Calculated properties

the aqueous reaction of H3PO4 with Si(NH2)2(OH)–NHSiH3 (a molecular model of silicon nitride) to cleave the Si–N linkage (microsolvated with 1 extra explicit H₂O, c(etchant) = 1 mol L⁻¹, associative mechanism, an alternative to the lowest path found) was studied in LC-ωPBE-D3(BJ)/SMD//B3LYP-D4 (remark: this method missed its lab check; the vibrations don't confirm a saddle; ωB97M-V's Si-N barriers are far below those from measured etch rates), where its Gibbs free energy of activation ΔG‡ at 25 °C for the greatest climb from the reactants or any previously reached minimum equals 33.1 kJ mol⁻¹.
Within DLPNO-CCSD(T)/CBS//B3LYP-D4 plus ωB97M-V/SMD solvation, water attack on cluster-modeled SiO2 (Si(OSiH3)(OH)2-OSiH3) with Si-O bond rupture in aqueous solution (no further explicit waters, etchant at 1 mol/L, associative path) (remark: this method missed its lab check) is found to have a Gibbs free energy of activation ΔG‡ at 25 °C for the greatest climb from the reactants or any previously reached minimum of 153.2 kJ mol⁻¹ and a per-bond log10 TST rate (rate in s⁻¹) in water alone at T = 25 °C of -14.0.
Within ωB97M-V/C-PCM//B3LYP-D4, the aqueous oxidation of the Si-Si bond of SiH2(OH)-SiH2BH3⁻ (a cluster model of boron-doped silicon) by peracetic acid (3 extra explicit H2O, [etchant] = 1 M, multistep oxidation, not the lowest path found) (remark: this method missed its lab check) is found to have a Gibbs free energy of activation ΔG‡ at 25 °C for the greatest climb from the reactants or any previously reached minimum of 106.3 kJ mol⁻¹.
Within ωB97M-V/C-PCM//B3LYP-D4, the aqueous cleavage of the Hf-O bond of HfF3-OHf(OH)3 (a cluster model of HfO2) by acid hydrolysis with H3O⁺ (3 further explicit waters, etchant at 1 mol/L, hydrolysis) (remark: this method missed its lab check; the metal has fewer neighbors than in many solids, so may react far more easily than its film; the metal may hold too few waters; ωB97M-V's barriers on metals are below measured ones; forms with a further bridge, which can be much lower, were left out) is found to have a Gibbs free energy of activation ΔG‡ at 25 °C for the greatest climb from the reactants or any previously reached minimum of 78.9 kJ mol⁻¹ and a per-bond log10 TST rate (rate in s⁻¹) for 1 M etchant at T = 25 °C of -1.0.
the splitting of the Si–Si bond of the Si model cluster SiH3-SiH3 on reaction with the HF2⁻ anion under aqueous conditions (plus 4 explicit H2O, etchant conc. 1 M, proceeding associatively on a path other than the lowest found) was studied in ωB97M-V/SMD//B3LYP-D4 (remark: this method missed its lab check), where its Gibbs free energy of activation ΔG‡ at 25 °C for the greatest climb from the reactants or any previously reached minimum equals 97.1 kJ mol⁻¹.
Within LC-ωPBE-D3(BJ)/SMD//B3LYP-D4, Hf–O bond cleavage in Hf(OH)3-OHf(OH)3 (a cluster model of HfO2) by F⁻ in aqueous solution (pathway with the entering group first bound to the metal, at 1 M etchant with 3 more explicit waters) (remark: this method missed its lab check; the metal has fewer neighbors than in many solids, so may react far more easily than its film; the metal may hold too few waters; ωB97M-V's barriers on metals are below measured ones; forms with a further bridge, which can be much lower, were left out) is found to have a Gibbs free energy of activation ΔG‡ at 25 °C for the greatest climb from the reactants or any previously reached minimum of 59.5 kJ mol⁻¹ and a per-bond log10 TST rate (rate in s⁻¹) for 1 M etchant at T = 25 °C of 2.4.
the Si–Si oxidation reaction between the ClO⁻ anion and the SiH2(OH)–SiH3 molecular cluster model of silicon in water (3 extra explicit H2O, [etchant] = 1 M, multistep oxidation, not the lowest path found) was studied in ωB97M-V/SMD//B3LYP-D4 (remark: this method missed its lab check; only the oxidant's O transfer was searched, and its Cl transfer may be much faster), where its Gibbs free energy of activation ΔG‡ at 25 °C for the greatest climb from the reactants or any previously reached minimum equals 44.0 kJ mol⁻¹.
the water-phase oxidation of Si-Si in the silicon model cluster SiF3-SiH3 by peroxyacetic acid with HF (extra explicit H2O: 3, etchant: 1 M and preassociated, oxidation: multistep) was studied in PBE0-D3(BJ)/SMD//B3LYP-D4 (remark: this method missed its lab check), where its Gibbs free energy of activation ΔG‡ at 25 °C for the greatest climb from the reactants or any previously reached minimum equals 38.9 kJ mol⁻¹ and its log10 of the Eyring rate constant per bond (s⁻¹) at 25 °C and 1 M preassociated etchant equals 6.0.
Within ωB97M-V/C-PCM//B3LYP-D4, the oxidation of the Si-Si bond in the silicon cluster model SiH(SiH3)(OH)-SiH3 by aqueous H2O2/NH3 (extra explicit H2O: 3, etchant: 1 M and preassociated, oxidation: multistep) (remark: this method missed its lab check) is found to have a Gibbs free energy of activation ΔG‡ at 25 °C for the greatest climb from the reactants or any previously reached minimum of 50.7 kJ mol⁻¹ and a log10 of the Eyring rate constant per bond (s⁻¹) at 25 °C and 1 M preassociated etchant of 3.9.
Within LC-ωPBE-D3(BJ)/SMD//B3LYP-D4, aqueous Si–O hydrolysis (cluster: Si(OH)2F-OSi(OH)3, model for: SiO2, reagent: H2O, assisting species: HF) (extra explicit waters: 3, etchant: 1 M, mechanism: associative) (remark: this method missed its lab check) is found to have a Gibbs free energy of activation ΔG‡ at 25 °C for the greatest climb from the reactants or any previously reached minimum of 62.0 kJ mol⁻¹ and a per-bond log10 TST rate (rate in s⁻¹) for 1 M etchant at T = 25 °C of 1.9.
Within r2SCAN-D4/SMD//B3LYP-D4, H3O⁺-mediated Si–O bond hydrolysis in Si(CH3)(OH)2–OH (low-k SiCOH cluster model) in aqueous solution (extra explicit waters: 3, etchant: 1 M, mechanism: associative) (remark: this method missed its lab check; probably too high, as the hydronium must stay beside the bond) is found to have a Gibbs free energy of activation ΔG‡ at 25 °C for the greatest climb from the reactants or any previously reached minimum of 75.1 kJ mol⁻¹ and a per-bond log10 TST rate (rate in s⁻¹) for 1 M etchant at T = 25 °C of -0.4.
the aqueous oxidation of the Ge-Ge bond of GeH(GeH3)(OH)-GeH3 (a cluster model of germanium) by H2O2 with HCl (3 further explicit waters, etchant at 1 mol/L, its parts already together, multistep oxidation) was studied in r2SCAN-D4/SMD//B3LYP-D4 (remark: this method missed its lab check; ωB97M-V's barriers for Ge and SiGe are far above those from measured etch rates), where its Gibbs free energy of activation ΔG‡ at 25 °C for the greatest climb from the reactants or any previously reached minimum equals 87.2 kJ mol⁻¹ and its log10 of the Eyring rate constant per bond (s⁻¹) at 25 °C and 1 M preassociated etchant equals -2.5.
the aqueous reaction of H3PO4 with WO2(OH)-NHWO2OH (a model cluster for the oxidised surface of tungsten nitride) that breaks the W–N bond (pathway with the entering group first bound to the metal, at 1 M etchant with 3 more explicit waters) was studied in LC-ωPBE-D3(BJ)/SMD//B3LYP-D4 (remark: this method missed its lab check; the vibrations don't confirm a saddle; the metal has fewer neighbors than in many solids, so may react far more easily than its film; the metal may hold too few waters; ωB97M-V's barriers on metals are below measured ones; forms with a further bridge, which can be much lower, were left out), where its Gibbs free energy of activation ΔG‡ at 25 °C for the greatest climb from the reactants or any previously reached minimum equals 34.7 kJ mol⁻¹ and its per-bond log10 TST rate (rate in s⁻¹) for 1 M etchant at T = 25 °C equals 6.7.
Within ωB97M-V/C-PCM//B3LYP-D4, the aqueous cleavage of the Si-N bond of SiF3-NHBH2 (a cluster model of SiBN) by OH⁻ (3 further explicit waters, etchant at 1 mol/L, an alternative to the lowest path found, associative path) (remark: this method missed its lab check; ωB97M-V's Si-N barriers are far below those from measured etch rates) is found to have a Gibbs free energy of activation ΔG‡ at 25 °C for the greatest climb from the reactants or any previously reached minimum of 98.4 kJ mol⁻¹.
Within ωB97M-V/C-PCM//B3LYP-D4, the splitting of the Si–Si bond of the Si model cluster SiH3-SiH3 on reaction with the OH⁻ anion under aqueous conditions (no further explicit waters, etchant at 1 mol/L, associative path) (remark: this method missed its lab check; the vibrations don't confirm a saddle; with so few waters the barrier may be far off) is found to have a Gibbs free energy of activation ΔG‡ at 25 °C for the greatest climb from the reactants or any previously reached minimum of 18.6 kJ mol⁻¹ and a per-bond log10 TST rate (rate in s⁻¹) for 1 M etchant at T = 25 °C of 9.5.
the attack of OH⁻, accompanied by N(CH3)4⁺, that cleaves the Si–N bond of Si(CH2SiH3)(OH)2-NHSiH3 (a molecular model of SiCN) in water (3 extra explicit H2O, [preassociated etchant] = 1 M, associative mechanism) was studied in LC-ωPBE-D3(BJ)/SMD//B3LYP-D4 (remark: this method missed its lab check; ωB97M-V's Si-N barriers are far below those from measured etch rates), where its Gibbs free energy of activation ΔG‡ at 25 °C for the greatest climb from the reactants or any previously reached minimum equals 67.2 kJ mol⁻¹ and its log10 of the Eyring rate constant per bond (s⁻¹) at 25 °C and 1 M preassociated etchant equals 1.0.